Simulation summary

According to r²SCAN, a single iodine impurity atom in Ni3Sn-type La3Al has a heat of solution of I on Al's site of -1.31 eV, a heat of solution of I on Al's site at saturation of 1.30 eV and a change of volume by one atom of I on Al's site of 5.0 Å³.